Simulation summary

compound; symmetry; method; remark; net spin moment [Bohr magnetons per atom]
F₇IMn; P4/nmm; r2SCAN; -; 0.00
H₂MgO₄Ti; P2₁/c; r2SCAN+D3; -; 0.00
Mn₂Na₃O₁₂Sb₃; P2; r2SCAN+U; the magnetic order is undecided; 0.10
Li7Rh7B4; Cmmm; r2SCAN; -; 0.00
Ca₂Pt; Pnnm; PBE; -; 0.00
La2TeI2; P-3m1; vdW-DF-cx; -; 0.00
BaMn₂P₂; I4/mmm; r2SCAN; -; 0.00
I₂Pb; P6₃/mmc; r2SCAN; -; 0.00
Co₂Hf₃PdSn₃; P6̄2m; r2SCAN; -; 0.00
Bi₃Li₅SrYb; I4mm; r2SCAN+rVV10; -; 0.00
N₂TaV₂; P6₃/mmc; r2SCAN; -; 0.00
wurtzite MnO; -; PBE; -; 0.00
O₄PbTa; P2/c; r2SCAN+rVV10; -; 0.00
La₆Sb₄Te₇; Pmm2; r2SCAN; -; 0.00
Fe3Co3Ga2; Im-3m; PBE; -; 1.40
Cs2NiMnCl6; P-3m1; r2SCAN+U+rVV10; the magnetic order is undecided; 0.00
Y2In; P63/mmc; PBE; -; 0.15
HfMoTaW₆; P3̄m1; r2SCAN; -; 0.00
Ba₂I₆Sr; P3̄; r2SCAN+rVV10; -; 0.00
BaO₄Tb₂; Pnma; r2SCAN+rVV10; 4f moments left out; 0.00
CdF₄Hg; Pmc2₁; optB86b-vdW; -; 0.00
CrRh₃; P6₃/mmc; r2SCAN; -; 0.00
Cl₆CuFeK₂; P2₁; r2SCAN+rVV10; the magnetic order is undecided; 0.50
Tc3Ru; P63/mmc; r2SCAN; -; 0.00